Simulation summary

PBE gives the (11-20) face of PbSnSeTe (R3m) (4.4 Å thick layer) (remark: doubtful: it includes the strain energy of another functional's geometry) a surface energy of 0.16 J/m².